DFT results

formula, space group, system, theory, ⟨m_h*⟩ (G₀W₀) [m_e], measured
Cd1 Te2 Zn1, "I4̄2d, no. 122", -, "G0W0@r2SCAN, with spin-orbit coupling where it matters, averaged at 300 K, over all directions", 0.48, -
Hf1 O2, "Pmn2₁, no. 31", -, "G0W0@r2SCAN, with spin-orbit coupling where it matters, averaged at 300 K, over all directions", 2.87, -
O6 Ra2 Sn1 Ti1, "Fm3̄m, no. 225", -, "G0W0@r2SCAN, with spin-orbit coupling where it matters, averaged at 300 K, over all directions", 1.16, -
PbNb2O6, P-31c, "start: r²SCAN, carriers: holes", "G0W0@r2SCAN, with spin-orbit coupling where it matters, averaged at 300 K, over all directions", 0.86, -
Al1 Bi1 Te2 Zn2, "P3m1, no. 156", "start: r²SCAN, carriers: holes", "G0W0@r2SCAN, with spin-orbit coupling where it matters, averaged at 300 K, over all directions", 0.17, -
ScGeS3, P-31m, -, "G0W0@r2SCAN, with spin-orbit coupling where it matters, averaged at 300 K, over all directions", 1.73, -
SiC, P63, "start: r²SCAN, carriers: holes", "G0W0@r2SCAN, with spin-orbit coupling where it matters, averaged at 300 K, over all directions", 0.64, "SiC (4H, P63mc): hole mass 1 m_e (density-of-states)"
SrPb2SeS2, Immm, "start: r²SCAN, carriers: holes", "G0W0@r2SCAN, with spin-orbit coupling where it matters, averaged at 300 K, over all directions", 0.34, -